HSE06 gives near-interface H interstitial in Si4O5N2/Si(001) (depth 2.5 Å in Si (interface 2), bonded to 2 Si in charge state +1 and to 1 Si in charge state -1) (remark: one site in one model) a spin-only total magnetic moment of the supercell, charge state 0 of 1 μB, a shortest bond length of the H atom, to Si, charge state 0 of 1.615 Å, a Q(H) from IAO analysis, charge state 0 of -0.09 e and a maximum on-site spin moment from Hirshfeld partitioning, on Si, charge state 0 of 0.36 μB.
LAK on r²SCAN geometries gives an O atom (bonded to 3 In and 1 Ga at 1.92 to 2.39 Å) in melt-quenched amorphous InGaZnO4 (quench rate 270 K/ps) (quenched, defect-free, sample ID 1) (remark: such values missed their lab check; a learned potential made the glass) a ¹⁷O quadrupole coupling C_Q (eQV_zz/h) of 1.80 MHz.
r2SCAN predicts that hcp Ru Σ7 (21-30)[0001] symmetrical tilt grain boundary with Cl impurity (ground-state solute position, one solute per 0.61 nm² of boundary) has a d_min(Cl-Ru) at the Cl solute of 2.24 Å, a Bader charge of the Cl solute of -0.55 e, a Hirshfeld magnetic moment on the Cl solute atom of 0.00 μB and a site volume of the Cl solute from Voronoi tessellation of 14.7 Å^3.
r²SCAN+rVV10 predicts that an unsupported 6-cation-layer Hf0.5Zr0.5O2 (001) slab cleaved from the tetragonal P42/nmc phase (indexed using lattice parameters 3.6, 3.6 and 5.2 Å, alternating planes of hafnium and zirconium, uptake of 2 HF per 26 Å² cell on each face) (remark: not checked against measurements; it may have no barrier to the lower form; sensitive to the arrangement of H; only metastable; the k-mesh can miss a band edge) has an electron affinity from the bulk CBM, averaged over both surfaces of 3.23 eV.
DD-RSH-CAM gives La on W's site in 2H-WSe2 (P63/mmc) (remark: the carriers may be the host's own; not converged with the cell's size; this method missed its lab check on levels) a ZPL of the conduction-band-to-defect transition (initial charge state 0) of 1.07 eV.
rev-vdW-DF2//r²SCAN+rVV10 predicts that the etch step *WO2 + *Cl → WO2Cl(g) (the W is an adatom, and takes Cl from the terrace) on (110) surface of tungsten carrying 3.5 Cl per nm² on the terrace (1.13 nm² surface cell) (remark: not checked against measurements; a higher saddle may lie on the way) has a reaction barrier of 0.89 eV and an activation energy of the reverse reaction, measured from the adsorbed products of 0.41 eV.
ωB97M-V without VV10//ωB97X-D3(BJ) predicts that gaseous Rh(PF3) (name: (trifluorophosphine)rhodium) (remark: not checked against measurements) has a mean electronic polarisability at zero frequency of 8.91 Å^3.
r²SCAN+rVV10 gives SiMe4 adsorbed on amorphous SiO2 with 4.1 OH per nm² (coverage 0.69 per nm², intact) (remark: one small patch, and a learned potential made the glass; the surface is metastable, as it has a lower form) a Q_Bader(adsorbate), net of 0.04 e and a vacuum-level change caused by the adsorbate of -0.06 eV.
r²SCAN+rVV10 gives the initially bare monoclinic HfO2 (-111) surface at a HBr coverage of 3.1 nm⁻² (1.31 nm² surface cell) (remark: a rebuilt layer, which a real surface needn't reach) a mean Bader charge of added Br bonded to 1 Hf of -0.69 e and a mean Br-Hf bond distance for added Br coordinated to 1 Hf of 2.724 Å.
scalar-relativistic r²SCAN predicts that the hafnium–osmium neutral-atom pair in isolation (collision: head-on, energy: CM frame, electronic state: lowest found) (remark: not checked against measurements) has a minimum internuclear distance at a collision energy of 300 eV of 0.975 Å, a minimum internuclear distance at a collision energy of 1000 eV of 0.756 Å and a minimum internuclear distance at a collision energy of 3000 eV of 0.577 Å.
HSE06 gives a Mn_Ga center in zinc blende GaSb (F-43m, cubic) (using elemental reference phases for the atomic chemical potentials) (remark: an unsure finite-size correction; a hybrid suits this metal reservoir poorly; not checked against measurements) a defect formation energy at mid-gap of -0.06 eV, an energetically most favorable charge state, Fermi level halfway between VBM and CBM of -1 e, a defect formation energy ΔHD,q (q = 0, EF = EV) of 0.29 eV and a defect formation energy ΔHD,q (q = -1, EF = EV) of 0.39 eV.
optB88-vdW//rev-vdW-DF2 gives the SiHF* → SiH* + F* step on the Si-terminated PtSi(011) slab (axes b < a < c) (remark: the same calculation in rev-vdW-DF2 missed its lab check) an activation barrier relative to the adsorbed reactant of 0.66 eV.